Calculated properties

At the DFT (r2SCAN) level, F on O's site in amorphous Ga-Zn oxide (Ga:Zn = 1:2) (at an O site originally bonded to Zn at 1.95 Å, Zn at 1.97 Å, Zn at 2.00 Å, Zn at 2.02 Å, Fermi level at the conduction band minimum, against ½F2 and ½O2) (remark: a learned potential made the glass; not checked against measurements; one site in one model; includes a lasting rearrangement of the glass) shows an energy of formation for charge state +1 of -1.42 eV.
According to r²SCAN+rVV10, the reaction O-H* + O-GaEt2* → (O)2GaEt* + C2H6 (later ligand exchange; following O-H* + GaEt3 → O-GaEt2* + C2H6; the grafted Ga is bonded to one O and one OH of the surface) on hydroxylated (111) surface of bixbyite-type In₂O₃, bearing 3.4 bridging OH groups per square nanometre (surface cell area 1.78 nm²) has a d(H–C) at the TS (bond formed) of 1.41 Å, a TS bond length of the O–H bond that is cleaved of 1.30 Å, a TS bond length of the Ga–C bond that is cleaved of 2.27 Å and a lower bound on the imaginary frequency of the transition state of 1460 1/cm.
According to ωB97M-V/C-PCM//B3LYP-D4, the aqueous cleavage of the Si-N bond of Si(NH2)(OH)2-NH2 (a cluster model of silicon nitride) by acid hydrolysis with H3O⁺ (3 further explicit waters, etchant at 1 mol/L, a second alternative to the lowest path found, associative path) (remark: this method missed its lab check; ωB97M-V's Si-N barriers are far below those from measured etch rates) has a largest free energy barrier at 25 °C measured from the reactants or any preceding minimum of 27.5 kJ/mol.
According to LAK on r²SCAN geometries, cubic BN (F-43m) with a 3.12% Se fraction on the N sublattice (2.7×10²¹ cm⁻³) (neutral dopants in a periodic supercell, undoped r2SCAN lattice parameters, without SOC) (remark: not checked against measurements) has an electron Fermi energy (E_F − E_c) from the unperturbed host band structure at the same carrier concentration of 0.721 eV and a density of states at the Fermi energy for a rigid-band model of the pristine host with equal electron density of 6e+21 per eV per cm³.